Calculated properties

Q: What does DFT-r2SCAN give for orthorhombic K5Li2NdF10 (Pnma)?
A: The electron effective mass is 0.60 m_e.

Q: What does DFT-r2SCAN give for MnTiS3 (R-3)?
A: The electron effective mass is 1.90 m_e.

Q: What does r2SCAN+rVV10 give for Nd2(C3H2O6)3·6H2O (R32)?
A: The electron effective mass is 49.00 m_e.

Task: estimate the DFT-r2SCAN result for Gd4Zr3O12 (P-1).
Answer: electron effective mass 2.30 m_e

Q: What does DFT-r2SCAN give for orthorhombic InTaO4 (indium tantalate) (Cmmm)?
A: The electron effective mass is 0.80 m_e.

Q: What does r2SCAN+rVV10 give for triclinic ReSeS (rhenium sulfide selenide) (P-1)?
A: The electron effective mass is 0.78 m_e.

Q: What does DFT-r2SCAN give for Ra2CmTaO6 (Fm-3m)?
A: The electron effective mass is 0.57 m_e.

Task: estimate the r2SCAN+U+rVV10 result for C14H20MnN2O14 (P-1).
Answer: electron effective mass 18.00 m_e

Q: What does r2SCAN+rVV10 give for Sc2Se3 (P21/m)?
A: The electron effective mass is 0.92 m_e.

Task: estimate the r2SCAN+rVV10 result for monoclinic Cs2Li2UTe4 (C2/m).
Answer: electron effective mass 6.10 m_e

Task: estimate the DFT-r2SCAN result for trigonal BiRhTeO6 (P-31c).
Answer: electron effective mass 0.70 m_e

Task: estimate the r2SCAN+rVV10 result for monoclinic K3Pb2NpS6 (C2/m).
Answer: electron effective mass 12.00 m_e

Q: What does DFT-r2SCAN give for monoclinic Sr6CuRu2O12 (C2/m)?
A: The electron effective mass is 39.00 m_e.

Task: estimate the r2SCAN+rVV10 result for Ca3Se2S (P-3m1).
Answer: electron effective mass 0.41 m_e

Q: What does r2SCAN+U give for orthorhombic V3OF7 (C2221)?
A: The electron effective mass is 6.50 m_e.

Q: What does r2SCAN+U give for triclinic CaLaFeWO6 (P1)?
A: The electron effective mass is 3.90 m_e.

Task: estimate the DFT-r2SCAN result for Sc2CrNpO8 (Cmmm).
Answer: electron effective mass 17.00 m_e

Task: estimate the DFT-r2SCAN result for calciborite (calcium metaborate).
Answer: electron effective mass 0.63 m_e

Task: estimate the r2SCAN+rVV10 result for monoclinic Rb3Sc2TiSe6 (C2/m).
Answer: electron effective mass 1.30 m_e

Task: estimate the DFT-r2SCAN result for rhombohedral YAlO3 (yttrium orthoaluminate) (R-3c).
Answer: electron effective mass 1.20 m_e

Task: estimate the r2SCAN+rVV10 result for tetragonal CsNa2SbS4 (I-42m).
Answer: electron effective mass 1.10 m_e

Task: estimate the DFT-r2SCAN result for monoclinic KSnH3 (P21/m).
Answer: electron effective mass 0.74 m_e

Task: estimate the r2SCAN+rVV10 result for rhombohedral Cs2ScInBr6 (R-3).
Answer: electron effective mass 3.00 m_e

Q: What does r2SCAN+U+rVV10 give for trigonal NaTlNiCl6 (P-31c)?
A: The electron effective mass is 1.40 m_e.